InGaZnO₄ (amorphous, low density, 5.24 g/cm³), O atom (bonded to 1 In, 1 Ga and 1 Zn; 2.77 Å from the defect) at an O vacancy holding one H (charge +1; as H on metal; the missing O was bonded to 2 Ga and 2 Zn; nearest metals Ga at 1.8 Å, Ga at 1.9 Å, Zn at 2.6 Å, Zn at 3.3 Å and Zn at 3.6 Å) / r²SCAN (remark: not checked against measurements; a learned potential made the glass; without the cell's charged background, about 0.2 eV higher per unit of positive charge; with the core hole its sign may differ) / initial-state O 1s binding-energy shift (relative to its element's mean in the defect-free film) 0.29 eV / initial-state O 1s binding-energy shift (relative to the same atom without the defect) 0.04 eV